Q: What does RPBE//r²SCAN+rVV10 give for an inhibitor layer of ethanol (bound by EtOH → C2H5O* + ½ H2) on pristine Mo(110) (in-plane cell area 1.54 nm²) (remark: r2SCAN+rVV10 missed its lab check on layers' densities and losses)?
A: The reaction energy per newly adsorbed molecule as the surface density rises from 5.2 to 5.9 molecules/nm² is 0.92 eV and the reaction energy per newly adsorbed molecule as the surface density rises from 5.9 to 6.5 molecules/nm² is 1.12 eV.

Task: estimate the r²SCAN+rVV10 on rev-vdW-DF2 geometries result for an ordered monolayer of the aminosilane C6H17NSi (O-H* + R-SiMe2(NMe2) → O-SiMe2R* + HNMe2, R = ethyl) on hydroxylated α-Al2O3(0001), with 15.3 bridging OH per nm² (remark: not checked against measurements; a small difference, which magnifies errors).
Answer: differential reaction energy per molecule from 2.04 to 2.56 molecules/nm² (negative = favorable) -0.7 eV and differential reaction energy per molecule from 2.56 to 3.41 molecules/nm² (negative = favorable) 2.4 eV

Task: estimate the r²SCAN+rVV10 on rev-vdW-DF2 geometries result for an ordered monolayer of the phosphonic acid C12H27O3P (R-PO(OH)2 → RPO3H* + H*, R = dodecyl, H* on a surface anion) on bare anatase TiO2(101) (remark: not checked against measurements; a small difference, which magnifies errors; at one density or more, protons moved, so the layer isn't quite the equation's product).
Answer: differential reaction energy per molecule from 3.45 to 5.17 molecules/nm² (negative = favorable) -2.5 eV

Q: What does rev-vdW-DF2 give for an ordered monolayer of the sulfonic acid C18H38O3S (R-SO3H → RSO3* + ½ H2, R = octadecyl) on clean copper (100) surface (remark: not checked against measurements; a small difference, which magnifies errors)?
A: The differential reaction energy per molecule from 3.94 to 4.51 molecules/nm² (negative = favorable) is -3.4 eV and the differential reaction energy per molecule from 4.51 to 5.26 molecules/nm² (negative = favorable) is -2.1 eV.

Q: What does rev-vdW-DF2 give for an ordered monolayer of the thiol C12H26S (R-SH → RS* + H*, R = dodecyl, H* on a surface anion) on clean monoclinic HfO2(001) (remark: not checked against measurements; a small difference, which magnifies errors; at one density or more, includes a rearrangement of the surface)?
A: The differential reaction energy per molecule from 2.53 to 3.79 molecules/nm² (negative = favorable) is -2.5 eV.

Task: estimate the r²SCAN+rVV10 result for an inhibitor layer of acetic acid (bound by AcOH → C2H3O2* + ½ H2) on bare Ru(0001) (1.57 nm² cell) (remark: this method missed its lab check on layers' densities and losses).
Answer: reaction energy per newly adsorbed molecule as the surface density rises from 5.1 to 6.3 molecules/nm² -1.68 eV, reaction energy per newly adsorbed molecule as the surface density rises from 6.3 to 7 molecules/nm² -1.66 eV, reaction energy per newly adsorbed molecule as the surface density rises from 7 to 7.6 molecules/nm² -1.41 eV and reaction energy per newly adsorbed molecule as the surface density rises from 7.6 to 8.3 molecules/nm² 0.40 eV

Q: What does rev-vdW-DF2//r²SCAN+rVV10 give for an inhibitor layer of hexanethiol (bound by HexSH → C6H13S* + ½ H2) on pristine W(110) (in-plane cell area 1.48 nm²) (remark: r2SCAN+rVV10 missed its lab check on layers' densities and losses)?
A: The reaction energy per newly adsorbed molecule as the surface density rises from 0 to 0.7 molecules/nm² is -2.76 eV, the reaction energy per newly adsorbed molecule as the surface density rises from 0.7 to 1.3 molecules/nm² is -2.91 eV, the reaction energy per newly adsorbed molecule as the surface density rises from 1.3 to 2 molecules/nm² is -2.76 eV, the reaction energy per newly adsorbed molecule as the surface density rises from 2 to 2.7 molecules/nm² is -2.73 eV, the reaction energy per newly adsorbed molecule as the surface density rises from 2.7 to 3.4 molecules/nm² is -2.44 eV and the reaction energy per newly adsorbed molecule as the surface density rises from 3.4 to 4 molecules/nm² is -2.86 eV.

Task: estimate the BEEF-vdW on rev-vdW-DF2 geometries result for an ordered monolayer of the silanetriol C12H12O3Si (O-H* + R-Si(OH)3 → O-Si(OH)2R* + H2O, R = biphenyl-4-yl) on α-quartz SiO2(0001) with 9.7 geminal silanols per nm² (remark: not checked against measurements; the silanes aren't cross-linked; a small difference, which magnifies errors; at one density or more, includes a rearrangement of the surface).
Answer: differential reaction energy per molecule from 3.25 to 4.87 molecules/nm² (negative = favorable) 1.0 eV